Computed values

At the PET-OMAD-S (machine-learned potential) level, Mg5 S1 Se4 (space group I-4m2, no. 119) shows a shear modulus (Hill average) of 13.28 GPa, a Young's modulus (Hill average) of 36.43 GPa, an elastic constant C11 of 69.98 GPa, an elastic constant C12 of 30.67 GPa, an elastic constant C13 of 42.09 GPa and an elastic constant C33 of 57.30 GPa.

According to PBE, AuAsP2O7 (space group C2) (remark: doubtful: it includes the strain energy of another functional's geometry) has an energy of formation of -1.43 eV/atom.

According to HSE03, MgGa2SiO6 (space group P-6m2) (at 1.5 GPa) has a calculated band gap of 1.68 eV.

At the PET-MAD-S 1.6 (machine-learned potential) level, Cu1 Ir1 Sc4 Zn2 (space group R-3m, no. 166) shows an energy of formation of -0.58 eV/atom.